DFT results

Y2Sc2Si3 (P-6m2), Sb substituting for Si (8-fold site), 1 in 12 by r²SCAN+SOC -> DOS within ~0.4 eV of E_F 0.487 states/eV per atom
ordered Ge2.5Si0.5C (P3m1), neutral Ge vacancy (VGe) (next to 3 Ge and 1 Si), 32-site supercell by DFT-PBE -> DOS within ~0.4 eV of E_F 0.155 states/eV per atom
NbSeTe (P-3m1), Sb at the Se position (SbSe), substitution level 1/8 by r²SCAN+rVV10 -> DOS within ~0.4 eV of E_F 0.632 states/eV per atom
Zr4CdSnC2 (P-6m2), Pb at the Sn position (PbSn), substitution level 1/4 by DFT-PBEsol -> DOS within ~0.4 eV of E_F 0.474 states/eV per atom
MoP (molybdenum monophosphide) (P3m1), As at the P position (AsP), substitution level 1/18 by DFT-PBE -> DOS within ~0.4 eV of E_F 0.408 states/eV per atom
anti-CdI2-type ditantalum carbide, neutral Ta vacancy (VTa), 27-site supercell by DFT-PBE -> DOS within ~0.4 eV of E_F 0.377 states/eV per atom
GeSi3C3Sn (P3m1) by LAK -> DOS within ~0.4 eV of E_F 0.107 states/eV per atom
LiCoAs (P4/nmm), neutral C interstitial defect (C_i), 24-site supercell by DFT-PBE -> DOS within ~0.4 eV of E_F 0.573 states/eV per atom, degree of spin polarisation around E_F 8.72 %, net spin magnetization integrated over the cell 1.317 Bohr magnetons, maximum site-projected spin moment 0.233 Bohr magnetons
HfZr4N5 (C2/m) by DFT-PBE -> DOS within ~0.4 eV of E_F 0.321 states/eV per atom
CsCl-type IrAl by r²SCAN+rVV10 (remark: doubtful) -> DOS within ~0.4 eV of E_F 0.231 states/eV per atom
NiB (nickel monoboride) (Cmcm), neutral H interstitial defect (H_i), 24-site supercell by DFT (LDA) -> DOS within ~0.4 eV of E_F 0.341 states/eV per atom
FeNiSi4 (R-3m), Cu substituting for Fe, 1 in 4 by DFT (LDA) -> DOS within ~0.4 eV of E_F 0.308 states/eV per atom